Simulation summary

With SevenNet-0 (machine-learned potential), we obtain for K₂WCl₆ (Fm3̄m) (+0.5% biaxial strain in the (001) plane) an energy relative to the unstrained cell of 0.061 meV/atom and a mean in-plane stress, positive in tension of 0.068 GPa.

With PET-OMat-S (machine-learned potential), we obtain for MnFe₂Al (I4/mmm) (+2% biaxial strain in the (100) plane) an energy relative to the unstrained cell of 11.19 meV/atom and a mean in-plane stress, positive in tension of 7.122 GPa.

With MACE-MPA-0 (machine-learned potential), we obtain for ordered In₀.₂₅Al₀.₇₅Sb (Pmm2) (-0.75% biaxial strain in the (100) plane) an energy relative to the unstrained cell of 1.020 meV/atom and a mean in-plane stress, positive in tension of -0.700 GPa.

Calculations on Fe₂Co₂N (P4/mmm) (-1.2% biaxial strain in the (001) plane) with PET-OMat-S (machine-learned potential) yield an energy relative to the unstrained cell of 3.371 meV/atom and a mean in-plane stress, positive in tension of -4.276 GPa.

Calculations on WS₂ (P6₃/mmc) (+1.5% uniaxial strain along [1-100]) with PET-OMat-S+D3(BJ) (machine-learned potential) yield an energy relative to the unstrained cell of 2.620 meV/atom and a uniaxial stress, positive in tension of 3.173 GPa.

Calculations on LuNi₅ (P6/mmm) (+1.2% biaxial strain in the (11-20) plane) with MACE-MPA-0 (machine-learned potential) yield an energy relative to the unstrained cell of 3.393 meV/atom and a mean in-plane stress, positive in tension of 3.351 GPa.

Calculations on an ultrathin sheet of HfSnSe₂Te₂ (+4% uniaxial strain in its plane, at right angles to a shortest lattice vector, other dimensions held) with PET-OMat-S (machine-learned potential) yield an energy relative to the unstrained cell of 3.174 meV/atom and a uniaxial stress, positive in tension of 0.470 N/m.

With DFT-PBEsol, we obtain for ordered Hf₀.₂₅Zr₀.₇₅N (R3̄m) (-2.25% uniaxial strain along [0001]) (remark: doubtful) an energy relative to the unstrained cell of 6.508 meV/atom.